Calculated properties

| Crystal | System | Functional | Remark | Result |
|---|---|---|---|---|
| fluorinated rutile-phase GeO2(110) carrying 5.6 on-top F and 5.6 bridging F per nm² | etch step *GeF2 + *O + HF(g) + HF(g) → *GeF2-F + *O-H + HF(g) (HF splitting its H-F bond over GeF2 and O, with a second HF as the proton's relay), initial-state d(Ge–O) = 1.84, 1.84, 1.86, 1.86 Å, d(Ge–F) = 1.92, 1.92 Å, 1.07 nm² surface cell | HSE06-D3(BJ)//r²SCAN+rVV10 | not checked against measurements; other bonds change too; sensitive to the slab's thickness; the product isn't quite the equation's | E(separated products) − E(separated reactants) 1.30 eV; reaction energy before product desorption (relative to isolated reactants) 1.10 eV; energy required to desorb the volatile reaction product 0.20 eV |
| (B, Lu)-codoped AlN in the rocksalt structure (4.17% and 4.17% of cation sites, respectively) | relaxed lattice parameters and positions (zero stress), one Al44B2Lu2N48 SQS, no configurational averaging | r²SCAN+rVV10 | the same calculation in HSE06 missed its lab check | theoretical band gap (counting any defect levels) 3.81 eV |